With r2SCAN meta-GGA, we obtain for tetragonal Rh2Pt3 in I4/mmm an average QTAIM charge of Rh of 0.22 e and an average QTAIM charge of Pt of -0.15 e.